compound & case & functional & remark & 1σ site-to-site variation in the vertical trap level above E$_{V}$, charge state change -1 to -2 [eV] \\
\hline
amorphous SiN$_{1.333}$ & Be atom occupying a Si site & HSE06 & this method missed its lab check in oxides; a learned potential made the glass & 0.71 \\